DFT results

| formula | symmetry | system | method | remark | result |
|---|---|---|---|---|---|
| ytterbium oxyselenide (Yb₂O₂Se) | P3̄m1 | under 3 GPa pressure | hybrid DFT (HSE06) | - | elastic Debye temperature 379.6 K |
| Sr2Ti3O8 | C2/m | - | rigid-ion Morse (force field) | - | shear modulus (Hill average) 35.05 GPa; Young's modulus (Hill average) 94.68 GPa; Poisson's ratio (Hill average) 0.351; longitudinal speed of sound in a polycrystal 6.089 km/s; transverse speed of sound in a polycrystal 2.919 km/s; elastic Debye temperature 406.6 K |
| Cr4Al3 | I4/mmm | +0.8% biaxial strain in the (001) plane | DFT-PBEsol | - | density of states within about 0.2 eV of the Fermi level 0.464 states/eV per atom; spin polarisation near the Fermi level 8.09 %; largest spin moment on one atom 0.831 μB; energy relative to the unstrained cell 1.419 meV/atom; mean in-plane stress, positive in tension 2.395 GPa |
| Fe₃As₂O₈ | P1̄ | +2% isotropic strain within the (001) plane | DFT-PBEsol | - | net magnetic moment 0.9 μB per atom |
| EuAuZn₂Ge | I4mm | - | PET-OMat-S (machine-learned potential) | - | lowest optical phonon at the zone centre (negative if imaginary) 64.50 cm⁻¹ |
| YSc₄InN₆ | P3m1 | - | MACE-MPA-0 (machine-learned potential) | without LO-TO splitting | highest zone-center phonon frequency 600 cm⁻¹ |
| ordered In₀.₆Ga₀.₄Sb | C2 | - | SevenNet-l3i5 (machine-learned potential) | without LO-TO splitting | highest zone-center phonon frequency 181 cm⁻¹ |
| VWIn | P3m1 | lattice parameters set to VWAl values | hybrid DFT (HSE06) | - | calculated band gap 0.0 eV |
| V5Si | Cmmm | - | PET-MAD-S 1.6 (machine-learned potential) | - | volume 13 Å³ per atom |
| Pt3Pd2Cu | P-3m1 | at 3 GPa | DFT (r2SCAN) | - | lattice constant a 2.732 Å; lattice constant c 13.41 Å; density 16.50 g/cm³; mean distance to the nearest neighbour 2.675 Å |
| Y2HgAl | P4/mmm | on the lattice of Y2ZnAl | DFT-PBEsol | - | elastic constant C13 83.69 GPa; elastic constant C33 114.1 GPa; elastic constant C44 66.67 GPa; Poisson's ratio (Hill average) 0.316; longitudinal speed of sound in a polycrystal 4.343 km/s; transverse speed of sound in a polycrystal 2.251 km/s |
| Na₂MnSnSe₄ | I4̄ | - | PBEsol+SOC | - | largest spin moment on one atom 4.104 μB; largest orbital moment on one atom, in size 0.018 μB |
| CdSc2SnO6 | R3 | +1% uniaxial strain along [0001], other dimensions held | r²SCANh | - | onset of strong absorption (10 per μm) 5.101 eV; reflectance at 589 nm 11.47 %; refractive index at 589 nm 2.025; extinction coefficient at 589 nm 0.000; refractive index at 193 nm 2.649; extinction coefficient at 193 nm 0.646 |
| AgAlSiTe₄ | I4̄ | uniaxial [001] strain of +2.4% | SCAN+rVV10 | - | volume 30 Å³ per atom |
| Ba₄Al₆O₁₂Te | I4̄3m | - | MACE-MPA-0 (machine-learned potential) | without LO-TO splitting | highest zone-center phonon frequency 887 cm⁻¹ |
| Mo₅Ga₂C₃ | R3̄m | - | PET-OMat-S (machine-learned potential) | - | shear modulus (Hill average) 96.86 GPa; Young's modulus (Hill average) 248.7 GPa; elastic constant C11 296.2 GPa; elastic constant C12 107.2 GPa; elastic constant C13 155.7 GPa; elastic constant C33 303.9 GPa |
| HfCo₂Ga | Pm3̄m | - | PET-OMat-S (machine-learned potential) | - | volume 14 Å³ per atom |
| CoCr₂Se₄ | C2/m | +3% biaxial (001) strain at constant perpendicular cell length | MACE-MPA-0 (machine-learned potential) | - | energy relative to the unstrained cell 14.70 meV/atom; mean in-plane stress, positive in tension 3.804 GPa |
| molybdenum disulfide (MoS₂) | Pa3̄ | under 2 GPa pressure | DFT (LDA) | - | density of states within about 0.4 eV of the Fermi level 1.030 states/eV per atom; largest spin moment on one atom 0.733 μB |
| C₈H₄N₂S₂ | P2₁/c | under 1.5 GPa pressure | r²SCAN+D4 | - | hole mass (harmonic mean over directions) 2.151 m_e |
| ZrPtS₄ | P2/m | -1% isotropic strain within the (100) plane | r²SCAN+D3(BJ) | - | mean electron effective mass 0.44 electron masses |
| Cu₂NiMoO₆ | R3 | lattice parameters set to Mn₂NiMoO₆ values | DFT (r2SCAN) | - | density of states within about 0.2 eV of the Fermi level 0.703 states/eV per atom; spin polarisation near the Fermi level 18.27 %; largest spin moment on one atom 1.516 μB |
| Mn₄Co₈ZnIn₃ | Pm3̄m | -1% isotropic strain within the (110) plane | DFT (r2SCAN) | - | net magnetic moment 1.4 μB per atom |
| Ta₂Sn₃Te₁₀ | P3̄m1 | +3% isotropic strain within the (0001) plane | HSE06+D3(BJ) | - | density of states within about 0.4 eV of the Fermi level 0.338 states/eV per atom |